We ran r²SCAN+rVV10 on a film of titanium dioxide (112) (I41/amd) on orthorhombic TiP2S6(100) and found that its interface separation energy is 0.24 J m-2, its minimum distance across the interface d_min is 1.61 Å and its interface dipole potential is -0.49 eV.

We ran DFT-r2SCAN on the TcTi/hafnium oxide interface (remark: a learned potential made the glass) and found that its work function of the separated electrode is 3.816 eV and its unrelaxed W_sep is 3.240 J m-2.

We ran r²SCAN+rVV10 on Fm-3m YB12(100) on I41/a CaZnF4(001) and found that its minimum distance across the interface d_min is 1.54 Å and its interface dipole potential is 0.45 eV.

We ran DFT-r2SCAN on Ti3Rh on amorphous Al2O3 (remark: a learned potential made the glass) and found that its work function of the separated electrode is 3.591 eV and its unrelaxed W_sep is 3.463 J m-2.

We ran r²SCAN+rVV10 on a film of cubic TiIr3(100) on tetragonal terbium oxytelluride (102) and found that its minimum distance across the interface d_min is 1.97 Å and its interface dipole potential is 2.19 eV.

We ran r²SCAN+rVV10 on a CuAu(101) coating on germanium dioxide (110) (rutile structure) (remark: this method failed a lab check: a work of adhesion's change between two substrates) and found that its work of interfacial separation per unit area is 0.97 J m-2, its work of adhesion (limited to the metal's work of cohesion) is 0.97 J m-2 and its wetting angle is 108 deg.

When cubic lithium chloride (100) covered by monoclinic Pt6Si5(001) is calculated with r²SCAN+rVV10 with HSE06 band edges (remark: this method failed a lab check: a barrier's change between two metals on one substrate), the barrier height Φ_Bn is 3.87 eV and the barrier height Φ_Bp is 4.03 eV.

We ran r²SCAN+rVV10 on a film of rhombohedral CaPdF6(01-12) on tetragonal CuBSe2(101) and found that its interface separation energy is 0.89 J m-2, its minimum distance across the interface d_min is 1.96 Å and its interface dipole potential is 1.93 eV.